Calculated properties

1. SnSi2Ge3 (P3m1, trigonal), at 2 GPa: DFT (PBE) cell volume per atom 23.8 Å³ per atom
2. Fe2S3 (R-3c, rhombohedral), -3% uniaxial strain along [0001]: DFT (PBEsol) strain energy per atom 6.147 meV/atom, tension-positive uniaxial stress -5.042 GPa